Computed values

Crystal & Space group & System & Functional & Remark & Result \\
\hline
alpha-cristobalite SiO$_2$ (101) surface carrying 4.9 × 10¹⁴ single silanols/cm² & - & band of the O-H stretch of weakly hydrogen-bonded OH bonded to Si (the lower in wavenumber of 2 such; 2 modes per cell) at the reacting site before the step O-H* + HfCp2Me2 → O-Hf(C5H5)2Me* + CH4, 1.6 nm² cell & rev-vdW-DF2 & such values missed their lab check in r2SCAN+rVV10 & intensity-weighted average harmonic wavenumber 3539 cm-1 \\
wurtzite GaN & - & (Sn$_{Ga}$–V$_{N}$) defect complex, charge +1, spin 1/2, about C1 symmetry, nucleus: Ga with 3 N at 1.92 to 1.96 Å, with the most spin & HSE06 hybrid DFT & the isotropic part lacks core polarization & ⁶⁹Ga isotropic hyperfine coupling 703 MHz; b(⁶⁹Ga) (axial hf term, A∥ = a + 2b) 38.9 MHz \\
Co adatom at a close-packed Pt(100) step & - & - & transition-state theory on RPBE with r2SCAN+rVV10's prefactor & the same calculation in r2SCAN+rVV10 missed its lab check on barriers & terrace diffusion hop rate per path at 25 °C 0.00030 s⁻¹; terrace diffusion hop rate per path at 100 °C 0.55 s⁻¹; terrace diffusion hop rate per path at 250 °C 2800 s⁻¹; terrace diffusion hop rate per path at 400 °C 320000 s⁻¹ \\
beta-Ga$_2$O$_3$ & C2/m & (C$_{O}$–Si$_{Ga}$) defect complex, charge 0, spin 1/2, on the Ga site with 4 O at a mean 1.84 Å and the O site with 3 Ga at a mean 1.87 Å, about C1 symmetry, nucleus: Ga with 1 C at 1.94 Å and 5 O at 1.98 to 2.20 Å, 1.94 Å from the atom with the most spin & r2SCAN on HSE06 geometries & the isotropic part lacks core polarization; in a test radical the isotropic part was over 25% off the all-electron value & ⁶⁹Ga isotropic hyperfine coupling -213 MHz; b(⁶⁹Ga) (axial hf term, A∥ = a + 2b) 5.01 MHz \\